Computed values

DFT-r2SCAN predicts that Al_Ga-H complex near the a-SiO2/a-InGaZnO4 interface (0.3 Å from interface 1 on the amorphous InGaZnO4 side) (remark: one site in one model; shallow levels aren't counted) has an equilibrium charge state over the entire bandgap of amorphous InGaZnO4 of 1 e.